Simulation summary

Formula, Space group, Case, Method, Remark, Result
Fe2O7P2, "C2/m, No. 12", "(010) surface plane, film thickness 8.0 Å", r2SCAN, -, mean NN distance 1.604 angstrom; extent of the slab's atomic coordinates along the surface normal 6.734 angstrom; separation of the closest pair of atoms 1.501 angstrom
CMgRuSc2, "P4/mmm, No. 123", "neutral Sc vacancy (VSc), 30-atom supercell, referenced to the pure elements", PBEsol, -, defect formation enthalpy ΔH_f 3.0 eV
ordered Al0.5Ga3.5C3, "Pm, No. 6", -, r2SCAN, doubtful, effective mass of electrons 0.23 mₑ
double perovskite AlO6Sr2Ta, "Fm-3m, No. 225", "In dopant on a Sr site (InSr), substitution level 1/8", r2SCAN+D3(BJ)-ATM, -, total magnetic moment per cell 1 μ_B; maximum spin magnetic moment on a single atom 0.474 μ_B
AlNbO6Sr2, "Fm-3m, No. 225", "Te dopant on an Al site (TeAl), substitution level 1/4", r2SCAN, -, energy of substitution 10.4 eV
Si7Sn5, "Pmm2, No. 25", "neutral Si vacancy (VSi) (site 3 of 7), 24-atom host supercell", PBEsol0, "doubtful: the moment doesn't fit the electron count, so bands are partly filled on this k-mesh", computed E_LUMO − E_HOMO 0.000 eV; total magnetic moment per cell 0.749 μ_B; maximum spin magnetic moment on a single atom 0.059 μ_B
Hf2Se6Ti, "P-31m, No. 162", "sheet, 2-layer stack", r2SCAN+rVV10, -, valence band maximum below the vacuum level 5.7 eV
F6LuY, "Fm-3m, No. 225", -, PBEsol, -, effective mass of electrons 0.63 mₑ
chalcopyrite As2CdSi, -, -, HSE06, -, bulk modulus K 70 GPa
Bi2Ti, "Fddd, No. 70", "(100) surface plane, film thickness 4.3 Å", r2SCAN+SOC, -, work function 4.4 eV
Al2AsGaP2, "Cm, No. 8", "neutral Cu in an interstitial position (Cu_i), 36-atom host supercell", LDA, -, computed width of the largest electronic gap close to E_F 1.286 eV; computed E_LUMO − E_HOMO 0.000 eV
CaCd2Cu9, -, "(100) film, ≈8-Å-thick layer", N12-SX, -, work function 4.1 eV
MgPd3, "Fmmm, No. 69", -, HSE06, -, computed band gap 0.0 eV
Ag2Al9Cu, "P-3, No. 147", "neutral native Ag interstitial (Ag_i), 36-atom host supercell", r2SCAN, -, maximum change in position of a host atom 2.491 angstrom
SbSc2Te, "P4/mmm, No. 123", -, PBEsol, doubtful, average DOS within approximately ±0.4 eV of the Fermi level 0.479 states/eV per atom
Al4Ca3Pd4, "I-42m, No. 121", -, HSE06, -, average DOS within approximately ±0.4 eV of the Fermi level 0.409 states/eV per atom